First-principles data

r²SCAN on HSE06 geometries predicts that the (La$_{Zr}$–Hf$_{Zr}$) defect complex in baddeleyite (zirconia) (charge 0, spin 1/2, about C1 symmetry, nucleus: Zr with 7 O at 2.04 to 2.25 Å, 3.19 Å from the atom with the most spin) (remark: a lower, rearranged state exists) has a ⁹¹Zr quadrupole coupling constant C$_Q$ of -21.8 MHz and a net unpaired spin inside the atomic Voronoi polyhedron of -0.004 electrons.